Computed values

[r2SCAN] Al diffusion along the Σ7 (21-30)[0001] symmetric tilt grain boundary in hcp Ru (remark: this method missed its lab check): excess energy of Al on a substitutional site over the most favorable Al configuration there = 0.00 eV, ΔE(Al_Ru–V_Ru) vs. the lowest-energy Al configuration there = 0.83 eV, ΔE of the Al interstitial or interstitialcy vs. the most stable Al configuration there = 1.41 eV
[RPBE] Al diffusion along the coincidence interface of Ru(0001) with Ti-terminated TiN(111), matched at 16:13 surface cells, rotated by 13.9°, TiN strained by 0.3% and 0.3% (remark: the same calculation in r2SCAN missed its lab check; an idealized interface): excess energy of Al on a substitutional site over the most favorable Al configuration there = 0.00 eV, ΔE(Al_Ru–V_Ru) vs. the lowest-energy Al configuration there = 1.47 eV
[PBEsol] Al diffusion along the Σ19 (331)[1-10] symmetric tilt grain boundary in fcc Cu (remark: the same calculation in r2SCAN missed its lab check): excess energy of Al on a substitutional site over the most favorable Al configuration there = 0.00 eV, ΔE(Al_Cu–V_Cu) vs. the lowest-energy Al configuration there = 0.69 eV, ΔE of the Al interstitial or interstitialcy vs. the most stable Al configuration there = 0.80 eV